Simulation summary

Task: estimate the DFT (r2SCAN) result for BiCrGeO5 (Pbam).
Answer: maximum atomic magnetic moment μ_max 2.37 μ_B, μ_0M_s 0.00 T and FM stabilisation energy against the most favourable competing order -53.9 meV per magnetic atom

Q: What does DFT (r2SCAN) give for RhCo3Fe3Mn (P4/mbm, no. 127)?
A: The volumetric mass density is 8.62 g/cm³, the cohesive energy is 4.85 eV per atom and the DOS(E_F) is 0.202 per eV per atom.